formula & system & method & calculated minimum direct energy gap [eV] \\
\hline
lead tin oxide PbSn3O4 & nanosheet & rVV10 & 2.622 \\